formula & system & theory & remark & result \\
\hline
α-SiO₂ (quartz) (101̄0) with 7.6 vicinal Si–OH per nm² & etch step (*O)3SiF + HF(g) → (*O)2SiF2 + *OH (HF breaking the Si-O back bond, with a neighbouring group of the surface as the proton's relay), 1.31 nm² cell & r²SCAN+rVV10 & - & Si-F distance at the transition state (a bond that the reaction forms) 1.88 Å; transition-state O-H distance, shorter of the two bonds made 1.03 angstrom; transition-state O-H distance, longer of the two bonds made 1.78 angstrom; scissile F–H bond length in the transition structure 1.56 angstrom; scissile O–H bond length in the transition structure 1.00 angstrom; scissile Si–O bond length in the transition structure 1.70 angstrom \\
hydroxyl-terminated monoclinic HfO₂ (1̄11) (terminal OH: 2.3 nm⁻², bridging OH: 2.3 nm⁻², H₂O: 2.3 nm⁻²) & Zr atom (in C8H26N4Zr; bonded to 4 N, and to O of the surface) of reacted Zr(NMe2)4 (turned into C8H26N4Zr (with H2 from the slab, on O)), coverage 0.76 per nm² & r²SCAN ΔSCF on r²SCAN+rVV10 geometries & not checked against measurements; other products may be lower; less sure for a transition metal in a compound & Zr 3d5/2 XPS binding-energy shift relative to Zr bonded to 4 N in gas-phase tetrakis(dimethylamino)zirconium 1.19 eV; initial-state part of the Zr 3d5/2 shift (relative to Zr bonded to 4 N in gaseous Zr(NMe2)4) 1.96 eV; final-state (screening) part of the Zr 3d5/2 shift (relative to Zr bonded to 4 N in gaseous Zr(NMe2)4) -0.77 eV \\